DFT results

Within PBEsol on rescaled r2SCAN geometries, one additional F atom incorporated in an amorphous WSi$_2$ matrix (in one cell, at the most stable site, with nearby atoms Si 1.73, Si 2.36, Si 2.45 Å away, without zero-point energy) (remark: not checked against measurements; a learned potential made the glass) is found to have an energy change per atom on dissolving from F$_2$ gas into the most stable site of -2.65 eV.

Within transition-state theory on rev-vdW-DF2//r2SCAN+rVV10, Hf(NO3)4 adsorbed on a full inhibitor layer of acetic acid (bound by AcOH → C2H3O2* + ½ H2; 7.4 per nm²) on clean W(110) surface (1.48 nm² cell, gas at 10 Pa) (remark: not checked against measurements; its electronic state is in doubt; the adsorbed precursor is ionized, so this holds only at about one per cell; with estimated vibrations) is found to have a lg θ$_{eq}$ for molecular adsorption at 250 °C, with no reactions considered of -6.1.

Within PBEsol on r2SCAN geometries, the antiphase domain boundary on (110) in aluminum arsenide (F$\bar{4}$3m) (after sliding sideways from the ideal structure, under 3% compressive strain along the plane's normal, counting the work against that constant stress) (remark: not checked against measurements) is found to have a fault energy per unit area of 892 mJ/m².

Within LAK on r2SCAN geometries, a Ga atom (bonded to 4 O; 3.16 Å from the defect) at interstitial H (charge +1; as a hydroxyl; nearest metals Zn at 2.4 Å, In at 2.5 Å, Zn at 2.8 Å, Zn at 2.9 Å and Ga at 3.2 Å) in InGaZnO$_4$ in a low-density amorphous state at 4.75 g/cm³ (remark: such values missed their lab check; a learned potential made the glass; includes a lasting rearrangement of the glass) is found to have a ⁷¹Ga quadrupolar coupling constant C_Q of 21.2 MHz.

Fluorine trapped by the silicon vacancy in ruthenium monosilicide (Pm$\bar{3}$m) (F next to 8 Ru and 6 Si, including the vacancy's formation, F taken from F2 gas, removed Si referred to the pure element) was studied in PBEsol on rescaled r2SCAN geometries (remark: not checked against measurements), where its energy of solution ΔE$_{sol}$ (ZPE not included) equals 0.41 eV and its energy of dissolution (r2SCAN ZPVE included) equals 0.42 eV.

Within r2SCAN+rVV10, the reaction H(g) → H(surface) on initially bare Rh(111), after adsorbing 1.3 H per nm² (0.75 nm² cell) (remark: this method missed its lab check; its electronic state is in doubt; r2SCAN+rVV10's magnetism here may be an artefact) is found to have a ΔE$_r$ averaged over coverage from 0 to this value of -2.97 eV.

A Ti atom (bonded to 5 N at 1.98 to 2.17 Å; in the electrode's outer plane) in a stack of amorphous SiO2 between TiN(001) electrodes with 1.7 more O per nm² was studied in LAK ΔSCF on r2SCAN geometries (remark: atoms' shifts narrowly missed their lab check; one small model of the interface), where its BE(Ti 2p3/2) from the Fermi level after calibration against a single measured line equals 455.19 eV and its Ti 2p core-level shift relative to the mean binding energy inside the electrode equals 0.22 eV.

Within CCSD(T)//ωB97X-D3(BJ), the gas-phase oxidative addition RhCl(PF3) + NH3 → RhH(NH2)Cl(PF3) (remark: the same calculation in ωB97M-V missed its lab check on activation energies; its basis overbinds saddles with such heavy atoms, so the barrier is probably too low) is found to have a TS enthalpy relative to isolated reactants (triplet surface, T = 298 K) of 90.8 kJ mol⁻¹.

TiO$_2$ in its rutile form ((001) film strained 25% of the way to the lattice of MoO2, space group I212121, the ideal rutile cell's axes a ≤ b, single domain at 0 K and fixed strain) was studied in DFT (LDA) (remark: the same calculation in r2SCAN+rVV10 missed its lab check; its symmetry isn't settled; undoped rutile TiO2 comes out much too soft), where its static relative permittivity ε$_r$ (lowest principal value) equals 251, its principal static dielectric constant ε$_2$ (ε$_1$ ≤ ε$_2$ ≤ ε$_3$) equals 258 and its highest principal value of the static permittivity tensor equals 500.

nitrogen vacancy near the Al$_2$O$_3$/GaN(0001) interface (4.1 Å into the GaN from interface 1, the Ga face, (0001), of GaN against Al2O3, at a site bonded to 4 Ga) was studied in DFT-HSE06 (remark: one site in one model; this method missed its lab check), where its vertical trap level above E$_V$ of GaN, charge state +1 → 0 equals 3.63 eV, its energy gained by relaxing the defect in charge state 0 from the geometry of charge state +1 equals 0.68 eV, its vertical trap level above E$_V$ of GaN, charge state 0 → +1 equals 2.13 eV, its energy gained by relaxing the defect in charge state +1 from the geometry of charge state 0 equals 0.83 eV and its configuration-coordinate difference ΔQ between the +1 and 0 charge states equals 3.4 amu^½ Å.

Within optB88-vdW//rev-vdW-DF2, CH$_3$CHC(a) → CH$_2$CHC(a) + H(a) on the Ir(211) facet (remark: not checked against measurements) is found to have an energy of reaction with all species adsorbed separately of -0.43 eV.

The etch step (*Ge)GeHCl2 + HF(g) → *GeH + GeHCl2F(g) (HF breaking the last Ge-Ge back bond) on slab of Ge(111) whose top-layer atoms are each capped with one H (1.25 nm² cell) was studied in r2SCAN+rVV10 (remark: not checked against measurements), where its adsorption energy of the pre-reaction complex (negative if exothermic) equals -0.29 eV, its net energy change from isolated reactants to isolated products equals 0.21 eV, its reaction energy before product desorption (relative to isolated reactants) equals -0.02 eV and its desorption energy of the gas-phase product equals 0.23 eV.

a Si3≡C• dangling bond near the SiO$_2$/4H-SiC polar-face interfaces, model 4 (1.0 Å into the 4H-SiC from interface 2, the C face, (000-1), of 4H-SiC against SiO2) was studied in DFT-HSE06 (remark: one site in one model; this method failed its lab check), where its effective correlation energy U_eff at charge state 0 equals 1.87 eV.

Within rev-vdW-DF2, NbBr$_3$(ads) → NbBr$_2$(ads) + Br(ads) on Si-terminated NbSi$_2$(10$\bar{1}$2) is found to have a length of the breaking Nb-Br bond in the transition state of 3.38 Å, an absolute value of the transition-state imaginary frequency, frozen slab of 69 cm^-1, a q$_{ads}$(TS), net Bader charge of -0.37 e and a ΔZPE‡ (forward) of -0.01 eV.

Within LAK ΔSCF on r2SCAN geometries, an In atom (with a share of the trapped electrons; neighbours O at 2.12, 2.14, 2.27 and 2.38 Å; nearest metal Zn at 2.61 Å; 5.52 Å from the defect) at interstitial H (charge -1; as a hydroxyl; nearest metals In at 2.3 Å, Zn at 2.4 Å, Zn at 2.6 Å, In at 2.7 Å and Zn at 2.7 Å) in a-In-Zn-O (cation ratio In:Zn = 1:3) (remark: not checked against measurements; a learned potential made the glass; it may ionize in a larger cell; metals trap two of the electrons, and in HSE06 such forms are almost never as stable as charge +1; without the cell's charged background, about 0.2 eV higher per unit of positive charge) is found to have an In 3d BE shift vs. mean In BE of the defect-free film of -0.90 eV.

the gas-phase dissociative ionization e⁻ + Ir(MeCp) → Ir + MeCp⁺ + 2 e⁻ was studied in B2GP-PLYP-D3(BJ)//ωB97X-D3(BJ) (remark: not checked against measurements; includes a large, rough spin-orbit shift; a ground state's spin is unsure), where its thermochemical threshold at 0 K equals 10.93 eV.

Within transition-state theory on ωB97M-V//r2SCAN+rVV10, the reaction O-H* + Hf(MeCp)2Me(OMe) → O-Hf(MeCp)2(OMe)* + CH4 (Hf(MeCp)2Me(OMe) = methoxo(methyl)bis(methylcyclopentadienyl)hafnium) on amorphous Al2O3 with 7.2 OH per nm² (2.22 nm² cell, gas at 10 Pa) (remark: not checked against measurements; one patch of a glass that a learned potential made; the slab has a lower form) is found to have an Arrhenius-form activation energy for release of the gaseous product from the surface at 250 °C of 0.19 eV and a 250 °C desorption rate constant of the gaseous product, as log10(k/s⁻¹) of 11.8.

Within r2SCAN-D4/SMD//B3LYP-D4, H$_3$PO$_4$-mediated Si–O bond scission in the SiO$_2$ model cluster Si(OSiH$_3$)$_2$(OH)-OSiH$_3$ in water (3 further explicit waters, etchant at 1 mol/L, a second alternative to the lowest path found, associative path) (remark: this method missed its lab check) is found to have a largest free energy barrier at 25 °C measured from the reactants or any preceding minimum of 84.1 kJ mol⁻¹.

Within B2GP-PLYP-D3(BJ)//ωB97X-D3(BJ), the gas-phase ion-pair formation e⁻ + SiF3(StBu) → SiF3⁻ + StBu⁺ (rearranged) + e⁻ (remark: not checked against measurements) is found to have a thermochemical threshold at 0 K of 8.05 eV.

An In atom (with a share of the trapped electrons; neighbours O at 2.10, 2.17, 2.18, 2.41 and 2.41 Å; nearest metal In at 3.04 Å; 2.58 Å from the defect) at an O vacancy holding one H (charge -1; as H on metal; the missing O was bonded to 3 In and 1 Zn; nearest metals In at 1.7 Å, Zn at 2.1 Å, In at 2.5 Å, In at 2.6 Å and In at 3.4 Å) in amorphous In-Ga-Zn-O (In:Ga:Zn = 5:1:3) was studied in LAK ΔSCF on r2SCAN geometries (remark: not checked against measurements; a learned potential made the glass; it may ionize in a larger cell; metals trap two of the electrons, and in HSE06 such forms are almost never as stable as charge +1; without the cell's charged background, about 0.2 eV higher per unit of positive charge), where its In 3d BE shift vs. mean In BE of the defect-free film equals -0.70 eV.

A Zn atom (bonded to 4 O; to 5 O without the defect; 3.13 Å from the defect) at interstitial H (charge -1; as H on metal; nearest metals Ga at 1.6 Å, Ga at 2.0 Å, Zn at 2.6 Å, Zn at 3.1 Å and In at 3.3 Å) in amorphous In-Ga-Zn-O (In:Ga:Zn = 2:1:3) was studied in DFT-r2SCAN (remark: not checked against measurements; a learned potential made the glass; usually not the lowest form at this charge; without the cell's charged background, about 0.2 eV higher per unit of positive charge; with the core hole its sign may differ), where its initial-state Zn 1s core-level binding energy shift relative to the Zn average in the defect-free film equals 0.27 eV and its initial-state Zn 1s core-level binding energy shift relative to the same atom in the defect-free structure equals 0.18 eV.

Within r2SCAN-D4//ωB97X-D3(BJ), the gas-phase dissociative electron attachment e⁻ + PMe2(NCO) → PMe(NCO) + CH3⁻ (remark: not checked against measurements) is found to have a thermochemical threshold at 0 K of 2.86 eV.

an Cu atom dissolved interstitially in amorphous La$_2$Si$_2$O$_7$ (charge +1, mean over cells) was studied in RPA on r2SCAN's orbitals (remark: not checked against measurements; a learned potential made the glass; a lower path may be missing; from 1 of 2 cells), where its correction to the r2SCAN barrier for migrating 10 Å from the lowest-energy site equals 0.03 eV.

Within r2SCAN+rVV10//rev-vdW-DF2, O2 adsorbed on Ru(0001) precovered with 2.0 CH2CHCHCH2 per nm² (1.02 nm² cell) (remark: the same calculation in rev-vdW-DF2 missed its lab check on clean surfaces; an adsorbed state may be short-lived) is found to have an E$_{ads}$ (negative if bound) of -2.23 eV.